Computed values

At the r²SCAN level, ordered Mg<sub>0.75</sub>Zn<sub>0.25</sub>Se<sub>0.25</sub>Te<sub>0.75</sub> in Pm, monoclinic shows a ⟨d⟩ from the Mg site to its 4 NNs of 2.734 angstrom.